With HSE06, we obtain for rhombohedral SnZn3CdO6 (space group R3m, no. 160) a theoretical VBM–CBM gap of 1.31 eV.
With HSE06, we obtain for tetragonal AlBiLa2O6 (space group I4/m, no. 87) a strong optical absorption onset E_onset at 10 μm⁻¹ of 4.650 eV, a reflectivity at 589 nm of 13.80 %, a n at 589 nm of 2.182, an imaginary refractive index (589 nm) of 0.000, a n at 193 nm of 3.098 and an imaginary refractive index (193 nm) of 0.836.
Calculations on rhombohedral Y3Si (space group R-3m, no. 166) with r²SCAN yield a crystallographic density Dx of 4.021 g/cm3, a mean nearest-neighbor separation of 3.075 Å, a lattice constant a of 3.781 Å, a unit-cell parameter c of 29.50 Å and an average of the 6 shortest interatomic distances from the Si site of 2.840 Å.
Calculations on cubic WV6Si (space group Pm-3, no. 200) with HSE06 yield a Hill-averaged Poisson ratio of 0.325, a longitudinal wave speed cL in a polycrystal of 6.459 km/s, a transverse acoustic velocity vT in polycrystalline form of 3.290 km/s and a ΘD (elastic) of 463.2 K.
Calculations on tetragonal InK2H5 (space group P4/mmm, no. 123) with PET-OMat-S (machine-learned potential) yield a shear modulus (VRH average) of 8.37 GPa, a VRH Young's modulus of 21.18 GPa, an elastic stiffness coefficient c11 of 28.88 GPa, an elastic stiffness coefficient c12 of 1.47 GPa, an elastic stiffness coefficient c13 of 7.35 GPa and an elastic stiffness coefficient c33 of 53.81 GPa.
Calculations on Ti7CoCu8 (space group Pmm2) with MACE-MPA-0 (machine-learned potential) yield a compression modulus of 137 GPa.
With r²SCAN, we obtain for AlBPSb (space group Pm) (-1% biaxial strain in the (001) plane) (remark: doubtful: the k-mesh, or the interpolation on it, may be too coarse) a DOS near EF (about ±0.2 eV) of 0.111 states/eV per atom.
Calculations on hexagonal PdCuTi (space group P6/mmm, no. 191) with PET-OMAD-S (machine-learned potential) yield a shear modulus (VRH average) of 32.39 GPa, a VRH Young's modulus of 90.84 GPa, an elastic stiffness coefficient c11 of 243.2 GPa, an elastic stiffness coefficient c12 of 173.0 GPa, an elastic stiffness coefficient c13 of 73.10 GPa and an elastic stiffness coefficient c33 of 276.9 GPa.